{"formula": "2H-MoS2 (P63/mmc) with Cl on 6.25% of the S sites (2.3×10²¹ cm⁻³)", "case": "bulk layered crystal, periodic array of neutral dopants, at the undoped r2SCAN+rVV10 lattice, site symmetry 3m", "xc": "r2SCAN+rVV10", "remark": "not checked against measurements; another form is close in energy, and other methods may prefer it", "average first-shell distance around chlorine [angstrom]": 2.526, "distance of Cl from the ideal lattice position [angstrom]": 0.13, "average first-nearest-neighbor (1NN) distance at the host site prior to substitution [angstrom]": 2.405}
{"formula": "ZnSe (F-43m) with Cl on 1.56% of the Se sites (3.4×10²⁰ cm⁻³)", "case": "periodic array of neutral dopants, at the undoped r2SCAN lattice, site symmetry -43m", "xc": "r2SCAN", "remark": "not checked against measurements", "average first-shell distance around chlorine [angstrom]": 2.611, "distance of Cl from the ideal lattice position [angstrom]": 0.00, "average first-nearest-neighbor (1NN) distance at the host site prior to substitution [angstrom]": 2.454}